Computed values

* TlScF4 (space group C2/c): r2SCAN electron occupation of the 6s subshell per thallium atom 1.8, centroid of the occupied Tl 6s PDOS (E_VBM = 0) -1.85 eV, electron occupation of the 6p subshell per thallium atom 0.4, centroid of the occupied Tl 6p PDOS (E_VBM = 0) -2.90 eV, electron occupation of the 3d subshell per scandium atom 1.0, centroid of the occupied Sc 3d PDOS (E_VBM = 0) -3.98 eV
* orthorhombic BaAgZrF7 (space group Pnma): r2SCAN shifted to the HSE06 gap refractive index extrapolated to infinite wavelength 1.58, electronic dielectric constant 2.51, index of refraction n for 589 nm light 1.60, optical birefringence (λ → ∞) 0.021, optical anisotropy Δn (589 nm) 0.022, V_d 76
* orthorhombic ZrTa2B4 (space group Immm): r2SCAN worst-axis ρ_0λ 25.4 ×10⁻¹⁶ Ω m²
* trigonal KCoZnH6 (space group P312): r2SCAN average volume per atom 10.7 A^3/atom
* YInSi (space group Cmcm): r2SCAN ħω_p (intraband, unscreened) 4.91 eV, lowest of the three principal unscreened plasma energies 4.49 eV, lowest volume plasmon energy E_p 13.54 eV, plasmonic quality factor −ε_1/ε_2 at 633 nm 0.24, solar absorptivity of the opaque material 37 %, daylight transmittance of a 10 nm film 25 %
* Ti3MnRu2 (space group P4/mmm): r2SCAN absorption cross section per particle volume (C_abs/V) for a small sphere immersed in water, 400 to 700 nm 8.8 μm²/μm³, absorption cross section per particle volume (C_abs/V) for a small sphere immersed in water, 700 to 1350 nm 3.8 μm²/μm³
* orthorhombic Ag2BiO3 (space group Pnna): r2SCAN electric field gradient (EFG) V_zz at bismuth nuclei 6.21 ×10²¹ V/m², Bi quadrupolar asymmetry parameter η_Q 0.90, absolute value of the nuclear quadrupole coupling constant of bismuth 63.4 MHz, position of the highest-frequency peak in the bismuth NQR spectrum 9.83 MHz
* trigonal Li3CaZn8 (space group P3m1): r2SCAN electron occupation of the 3d subshell per zinc atom 10, Zn 3d-band center vs. E_F (occupied states) -7.62 eV
* orthorhombic CsBiF4 (space group Cmcm): r2SCAN shifted to the HSE06 gap+SOC RI at 589 nm (along a) 1.67, refractive index n_b at 589 nm 1.62, refractive index at 589 nm for light polarized along c 1.65
* monoclinic MnSnSe4 (space group P2/m): r2SCAN+rVV10 DOS at E_F with SOC 0.12 per eV per atom
* monoclinic YMoB3 (space group P21/m): r2SCAN worst-axis ρ_0λ 27.1 ×10⁻¹⁶ Ω m²
* trigonal Hf3IrCu2 (space group P-3m1): r2SCAN electric field gradient (EFG) V_zz at copper nuclei 0.59 ×10²¹ V/m², Cu quadrupolar asymmetry parameter η_Q 0.00, absolute value of the nuclear quadrupole coupling constant of copper 3.13 MHz, position of the highest-frequency peak in the copper NQR spectrum 1.57 MHz